Simulation summary

Calculations on an O vacancy holding one H (charge 0; as H on metal; the missing O was bonded to 1 Ga and 2 Zn; nearest metals Zn at 1.2 Å, Ga at 1.7 Å, Zn at 2.5 Å, Zn at 3.3 Å and Ga at 3.4 Å) in amorphous oxide of Ga and Zn in the atomic ratio 1:2 with HSE06 (remark: not checked against measurements; a learned potential made the glass; it may ionize in a larger cell) yield an energy above the average of the two neighbouring charge states (positive values indicate a form that is never stable) of 0.89 eV. Calculations on an O vacancy holding one H (charge 0; as H on metal; the missing O was bonded to 1 In and 2 Ga; nearest metals Ga at 1.8 Å, Ga at 2.0 Å, In at 2.5 Å, In at 2.6 Å and Ga at 3.5 Å) in amorphous InGaZnO_x (In/Ga/Zn molar ratio 2/3/1) with HSE06 (remark: not checked against measurements; a learned potential made the glass; it may ionize in a larger cell) yield an energy above the average of the two neighbouring charge states (positive values indicate a form that is never stable) of 0.91 eV. With HSE06, we obtain for an O vacancy with one H 2.8 Å away (charge 0; as H on metal; the missing O was bonded to 2 In and 1 Ga; the metals nearest to the vacant site are Ga at 1.8 Å, Ga at 2.3 Å, In at 2.4 Å, Zn at 2.5 Å and In at 2.9 Å) in amorphous In-Ga-Zn oxide (In:Ga:Zn = 4:2:3) (remark: not checked against measurements; a learned potential made the glass; it may ionize in a larger cell) an energy above the average of the two neighbouring charge states (positive values indicate a form that is never stable) of 1.92 eV. With HSE06, we obtain for an O vacancy holding one H (charge 0; as H on metal; the missing O was bonded to 2 Ga and 1 Zn; nearest metals Ga at 1.8 Å, Ga at 2.1 Å, Zn at 2.4 Å, Ga at 3.6 Å and Ga at 3.6 Å) in amorphous oxide of Ga and Zn in the atomic ratio 2:1 (remark: not checked against measurements; a learned potential made the glass; it may ionize in a larger cell) an energy above the average of the two neighbouring charge states (positive values indicate a form that is never stable) of 0.78 eV. Calculations on interstitial H (charge 0; as H on metal; nearest metals Zn at 1.7 Å, In at 2.1 Å, Zn at 2.4 Å, Zn at 2.9 Å and In at 3.0 Å) in amorphous oxide of In and Zn in the atomic ratio 1:1 with HSE06 (remark: not checked against measurements; a learned potential made the glass; the structure isn't a minimum in HSE06) yield an energy of this form relative to the mean of the charge states either side, positive when it is never stable, counting only the hydride at -1 of 2.13 eV.